Calculated properties

silanol-terminated alpha-cristobalite SiO<sub>2</sub> (101) surface, 4.9 OH nm⁻², all single silanols, etch step (*NH)2(*O)SiF + CH3F(g) → (*NH)(*O)SiF2 + *NH(CH3) (CH3F breaking the Si-N back bond; NH in place of two of the site's O neighbours), periodic surface cell, 1.63 nm² in area / transition-state theory on ωB97M-V//r2SCAN+rVV10 with a CCSD(T) cluster correction (remark: r2SCAN+rVV10 missed its lab check on barriers; a lower path may exist) / common logarithm of the reaction frequency per free site in s⁻¹ at 25 °C, gas supplied at 1 Torr -46.3 / common logarithm of the reaction frequency per free site in s⁻¹ at 250 °C, gas supplied at 1 Torr -25.8 / common logarithm of the reaction frequency per free site in s⁻¹ at 600 °C, gas supplied at 1 Torr -14.7 / log10(k/s⁻¹) from the adsorbed state at 25 °C -43.6 / log10(k/s⁻¹) from the adsorbed state at 250 °C -20.2 / log10(k/s⁻¹) from the adsorbed state at 600 °C -7.7
Si(100)-(2×1):F with one F per dimer atom, etch step Cl2(g) → Cl (on a further Si) + Cl (on a further Si), with the surface's Si-Si parted (the first reaction of Cl2 near the Si-Si back bond of (*Si)SiF3; once the site has reacted with 2 F2), simulation box with 1.18 nm² in-plane area / transition-state theory on r2SCAN+rVV10 (remark: this method missed its lab check on barriers; a lower path may exist; another bond may react more easily) / decadic logarithm of the barrier-crossing frequency per vacant site in s⁻¹ from the gas at 1 Torr and 25 °C -2.2 / decadic logarithm of the barrier-crossing frequency per vacant site in s⁻¹ from the gas at 1 Torr and 250 °C -0.2 / decadic logarithm of the barrier-crossing frequency per vacant site in s⁻¹ from the gas at 1 Torr and 600 °C 1.0 / log10(k/s⁻¹) for barrier crossing from the adsorbed state at 25 °C 3.7 / log10(k/s⁻¹) for barrier crossing from the adsorbed state at 250 °C 7.1 / log10(k/s⁻¹) for barrier crossing from the adsorbed state at 600 °C 8.9